We ran r2SCAN on Cu occupying an Al site at the coincidence-site-lattice Σ5 (310)[001] symmetric tilt boundary in θ-CuAl₂ (antisite on the Al sublattice, 1.7 Å from the boundary plane, areal density 1/0.91 nm⁻²) (remark: not checked against measurements) and found that its ΔE_seg from a substitutional site in bulk CuAl₂ (negative = attractive) is -0.16 eV.